Simulation summary

We ran r2SCAN + Landauer transport on L1₂ Al3Sc Σ3 (112)[1-10] symmetric tilt grain boundary with Ti replacing Sc (0.61 solute atoms/nm²) (remark: this method missed its lab check on pure metals' clean boundaries; may not be converged) and found that its ΔRA relative to the clean boundary is 0.020 fΩ m², its RA product is 1.80 fΩ m², its mean reflection coefficient for electrons is 50.3 % and its Landauer conductance per unit area is 0.2795 ×10¹⁵ S/m².

We ran r2SCAN+rVV10 on the reaction O-H* + AlH3(NMe3) → O-AlH2(NMe3)* + H2 (first ligand exchange) on α-cristobalite SiO2(101) with 4.9 single silanols per nm² (1.63 nm² cell) and found that its length of the newly formed Al–O bond in the product is 1.73 Å.

When an O atom (bonded to 1 In, 1 Ga and 1 Zn at 1.81 to 2.12 Å) in amorphous In-Ga-Zn oxide (In:Ga:Zn = 2:1:3) (defect-free, quenched sample 4) is calculated with r2SCAN with semicore states (remark: such values missed their lab check; a learned potential made the glass), the C_Q(¹⁷O) is 4.46 MHz.

When an ordered alloy with Al on 1 of 16 Mo sites in Mo (Im-3m) (neutral Mo15Al cell of symmetry Pm-3m) is calculated with DFT-r2SCAN, the average cell edge a reduced to the host unit cell is 3.146 Å.